First-principles data

amorphous HfO₂ surface with an OH density of 6.7 nm⁻², reaction O-H* + HfCp(NMe2)3 → O-Hf(C5H5)(NMe2)2* + HNMe2 (HfCp(NMe2)3 = (cyclopentadienyl)tris(dimethylamido)hafnium) at a full inhibitor layer of hexanethiol (bound by HexSH + OH* → C6H13S* + H2O; 4.2 per nm²), 1.19 nm² cell, gas at 10 Pa / transition-state theory on r2SCAN+rVV10 (remark: not checked against measurements; from a constrained structure, not a true saddle; one patch of a glass that a learned potential made; with estimated vibrations) / log₁₀ of the Arrhenius prefactor for the surface reaction starting from the adsorbed state, in s⁻¹, at 250 °C 8.1 / common logarithm of the forward reaction rate coefficient (per second, from the adsorbed state) at 250 °C -40.6
amorphous SiO₂ surface with an OH density of 4.1 nm⁻², reaction PhSH → SPh* + H* (by S-H scission, opening one of the surface's Si-O bonds; PhSH = benzenethiol), 1.45 nm² cell, gas at 10 Pa / transition-state theory on r2SCAN+rVV10 (remark: this method missed its lab check on sticking probabilities; one patch of a glass that a learned potential made; the slab has a lower form; with estimated vibrations) / log₁₀ of the Arrhenius prefactor for the surface reaction starting from the adsorbed state, in s⁻¹, at 250 °C 11.1 / common logarithm of the forward reaction rate coefficient (per second, from the adsorbed state) at 250 °C -2.8
a-Si₃N₄ surface bearing 4.3 NH₂ groups and 4.3 NH groups per nm², reaction N-H* + MoCl5 → N-MoCl4* + HCl at a full inhibitor layer of octylphosphonic acid (bound by OctPO3H2 + NH2* → PC8H18O3* + NH3; 4.3 per nm²), 1.16 nm² cell, gas at 10 Pa / transition-state theory on r2SCAN+rVV10 (remark: not checked against measurements; from a constrained structure, not a true saddle; its edge-sharing tetrahedra may be unusually reactive; one patch of a glass that a learned potential made; other bonds change too; the slab has a lower form; with estimated vibrations) / log₁₀ of the Arrhenius prefactor for the surface reaction starting from the adsorbed state, in s⁻¹, at 400 °C 10.7 / common logarithm of the forward reaction rate coefficient (per second, from the adsorbed state) at 400 °C -23.7
bare TiN(100), reaction [C5H9O2]* + MoO2Cl2 → Cl* + [C5H9O2]MoO2Cl* at a full inhibitor layer of pivalic acid (bound by tBuCOOH → C5H9O2* + ½ H2; 3.9 per nm²), less one molecule per cell,, 1.78 nm² cell, gas at 10 Pa / transition-state theory on r2SCAN+rVV10 (remark: not checked against measurements; a higher saddle may lie on the way; an unconfirmed saddle; other bonds change too; the adsorbed precursor is ionized, so this holds only at about one per cell; with estimated vibrations) / log₁₀ of the Arrhenius prefactor for the surface reaction starting from the adsorbed state, in s⁻¹, at 400 °C 10.5 / common logarithm of the forward reaction rate coefficient (per second, from the adsorbed state) at 400 °C -4.9
clean molybdenum (110) surface, reaction Mo(NMe2)4 → Mo(NMe2)3* + NMe2* (Mo(NMe2)4 = tetrakis(dimethylamido)molybdenum) at a full inhibitor layer of acetylacetone (enol) (bound by Hacac → C5H7O2* + ½ H2; 3.3 per nm²), less one molecule per cell,, 1.54 nm² cell, gas at 10 Pa / transition-state theory on r2SCAN+rVV10 (remark: not checked against measurements; a structure isn't fully relaxed; from a constrained structure, not a true saddle; with estimated vibrations) / log₁₀ of the Arrhenius prefactor for the surface reaction starting from the adsorbed state, in s⁻¹, at 250 °C 9.4 / common logarithm of the forward reaction rate coefficient (per second, from the adsorbed state) at 250 °C -5.9
amorphous Al2O3 with 7.2 OH per nm², reaction O-H* + MoCl5 → O-MoCl4* + HCl at a full inhibitor layer of phenol (bound by phenol + OH* → C6H5O* + H2O; 3.6 per nm²), less one molecule per cell,, 1.11 nm² cell, gas at 10 Pa / transition-state theory on r2SCAN+rVV10 (remark: not checked against measurements; one patch of a glass that a learned potential made; the slab has a lower form; with estimated vibrations) / log₁₀ of the Arrhenius prefactor for the surface reaction starting from the adsorbed state, in s⁻¹, at 400 °C 13.2 / common logarithm of the forward reaction rate coefficient (per second, from the adsorbed state) at 400 °C 5.2
bare W(110), reaction Ru(tmm)(CO)3 → Ru(tmm)(CO)2* + CO* (Ru(tmm)(CO)3 = tricarbonyl(trimethylenemethane)ruthenium), 1.13 nm² cell, gas at 10 Pa / transition-state theory on r2SCAN+rVV10 (remark: this method missed its lab check on sticking probabilities; the adsorbed molecule has a nearly broken bond; with estimated vibrations) / log₁₀ of the Arrhenius prefactor for the surface reaction starting from the adsorbed state, in s⁻¹, at 250 °C 13.6 / common logarithm of the forward reaction rate coefficient (per second, from the adsorbed state) at 250 °C 9.6
clean ruthenium (0001) surface, reaction Hf(OtBu)4 → Hf(OtBu)3* + OtBu* (Hf(OtBu)4 = tetrakis(tert-butoxo)hafnium), 1.57 nm² cell, gas at 10 Pa / transition-state theory on r2SCAN+rVV10 (remark: this method missed its lab check on sticking probabilities; a lower path may exist; crowded by its periodic images; the saddle may be that of another motion) / log₁₀ of the Arrhenius prefactor for the surface reaction starting from the adsorbed state, in s⁻¹, at 250 °C 13.6 / common logarithm of the forward reaction rate coefficient (per second, from the adsorbed state) at 250 °C 9.2
AlN(0001) with a mixed 3:1 NH₂:NH₃ termination, one group on every top Al atom, reaction N-H* + RuCpEt(CO)2 → N-Ru(C5H5)(CO)2* + C2H6 (RuCpEt(CO)2 = dicarbonyl(cyclopentadienyl)(ethyl)ruthenium), 1.00 nm² cell, gas at 10 Pa / transition-state theory on r2SCAN+rVV10 (remark: this method missed its lab check on sticking probabilities; a lower path may exist; the polar slab has an unscreened field; with estimated vibrations) / log₁₀ of the Arrhenius prefactor for the surface reaction starting from the adsorbed state, in s⁻¹, at 250 °C 13.8 / common logarithm of the forward reaction rate coefficient (per second, from the adsorbed state) at 250 °C -13.1
clean copper (111) surface, reaction [C3H6Cl2Si]H* + RuO4 → [C3H6Cl2Si]ORuO2(OH)* at a full inhibitor layer of trichloro(propyl)silane (bound by Si(nPr)Cl3 → SiC3H7Cl2* + Cl*; 2.0 per nm²), 1.48 nm² cell, gas at 10 Pa / transition-state theory on r2SCAN+rVV10 (remark: not checked against measurements; an unconfirmed saddle; with estimated vibrations) / log₁₀ of the Arrhenius prefactor for the surface reaction starting from the adsorbed state, in s⁻¹, at 250 °C 12.3 / common logarithm of the forward reaction rate coefficient (per second, from the adsorbed state) at 250 °C 1.0
amorphous TiO₂ surface with an OH density of 4.1 nm⁻², reaction SiMe2(NMe2)2 → SiMe2(NMe2)* + NMe2* (SiMe2(NMe2)2 = bis(dimethylamino)dimethylsilane), 1.46 nm² cell, gas at 10 Pa / transition-state theory on r2SCAN+rVV10 (remark: this method missed its lab check on sticking probabilities; a lower path may exist; one patch of a glass that a learned potential made; with estimated vibrations) / log₁₀ of the Arrhenius prefactor for the surface reaction starting from the adsorbed state, in s⁻¹, at 250 °C 11.4 / common logarithm of the forward reaction rate coefficient (per second, from the adsorbed state) at 250 °C 1.4